the gas-phase dissociative ionization e⁻ + Mo(CO)4(CNMe) → Mo(CO)4 + CNMe⁺ + 2 e⁻ (CNMe: methyl isocyanide) was studied in B2GP-PLYP-D3(BJ)//ωB97X-D3(BJ) (remark: not checked against measurements), where its thermochemical threshold at 0 K equals 13.20 eV.
Within CCSD(T)//ωB97X-D3(BJ), the gas-phase ion-pair formation e⁻ + ZnF2 → ZnF⁺ + F⁻ + e⁻ (remark: not checked against measurements) is found to have a thermochemical threshold at 0 K of 11.24 eV.
HfHCl2⁻ formation by electron attachment to gas-phase HfH2Cl2 with loss of a neutral hydrogen atom was studied in r²SCAN-D4//ωB97X-D3(BJ) (remark: not checked against measurements), where its thermochemical threshold at 0 K equals 2.16 eV.
the gas-phase DEA channel BCl(OH) + e⁻ → BCl + OH⁻ was studied in PBE0-D3(BJ)//ωB97X-D3(BJ) (remark: not checked against measurements), where its thermochemical threshold at 0 K equals 3.25 eV.
Within B2GP-PLYP-D3(BJ)//ωB97X-D3(BJ), the gas-phase dissociative electron attachment e⁻ + SbCl2(NCO) → SbCl(NCO)⁻ + Cl (remark: not checked against measurements) is found to have a thermochemical threshold at 0 K of 1.42 eV.
dissociative electron ionisation of an isolated CH2FCHF molecule giving neutral CH2FCH, F⁺ and 2 outgoing electrons (parent molecule: 1,2-difluoroethyl radical) was studied in r²SCAN-D4//ωB97X-D3(BJ) (remark: not checked against measurements; a ground state's spin is unsure), where its thermochemical threshold at 0 K equals 22.67 eV.
Within B2GP-PLYP-D3(BJ)//ωB97X-D3(BJ), the gas-phase dissociative ionization e⁻ + Me2NNH2 → (CH3)2NNH⁺ + H + 2 e⁻ (parent molecule: 1,1-dimethylhydrazine) (remark: this method's mean absolute error is over its lab check's limit) is found to have a thermochemical threshold at 0 K of 9.79 eV.
the gas-phase dissociative electron attachment e⁻ + Zr(SiMe3)Cl3 → ZrCl3 + SiMe3⁻ was studied in ωB97M-V//ωB97X-D3(BJ) (remark: not checked against measurements), where its thermochemical threshold at 0 K equals 1.51 eV.
the gas-phase dissociative electron attachment e⁻ + ZrCl(OMe)3 → Zr(OMe)3 + Cl⁻ was studied in ωB97M-V//ωB97X-D3(BJ) (remark: not checked against measurements), where its thermochemical threshold at 0 K equals 1.61 eV.
Within B2GP-PLYP-D3(BJ)//ωB97X-D3(BJ), the gas-phase dissociative ionization e⁻ + AlH2(iBu) → AlH2 + iBu⁺ (rearranged) + 2 e⁻ (remark: not checked against measurements) is found to have a thermochemical threshold at 0 K of 9.72 eV.
the gas-phase dissociative electron attachment e⁻ + Nb(NtBu)H → Nb(NtBu) + H⁻ was studied in CCSD(T)//ωB97X-D3(BJ) (remark: not checked against measurements; some of this molecule's thresholds have a large triples correction), where its thermochemical threshold at 0 K equals 2.13 eV.
Within B2GP-PLYP-D3(BJ)//ωB97X-D3(BJ), the gas-phase dissociative ionization e⁻ + Pd(CO)2 → Pd(CO) + CO⁺ + 2 e⁻ (remark: not checked against measurements) is found to have a thermochemical threshold at 0 K of 15.54 eV.